First-principles data

Formula, Case, Theory, Remark, Initial-state O 1s binding-energy shift (relative to its element's mean in the defect-free film) [eV], Initial-state O 1s binding-energy shift (relative to the same atom without the defect) [eV]
amorphous In-Ga-Zn oxide (In:Ga:Zn = 1:4:1), "O atom (bonded to 2 Ga and 1 Zn; 3.20 Å from the defect) at interstitial H (charge +1; as a hydroxyl; nearest metals Zn at 2.4 Å, In at 2.7 Å, In at 2.8 Å, Zn at 2.9 Å and Ga at 3.2 Å)", DFT (r2SCAN), "not checked against measurements; a learned potential made the glass; without the cell's charged background, about 0.2 eV higher per unit of positive charge; with the core hole its sign may differ", 0.34, 0.11